First-principles data

1. interstitial B hopping along the Σ3 (111)[1-10] symmetric tilt grain boundary in RhAl with the CsCl structure: r2SCAN meta-GGA (remark: not checked against measurements) defect segregation energy with respect to bulk RhAl (negative = bound) -3.25 eV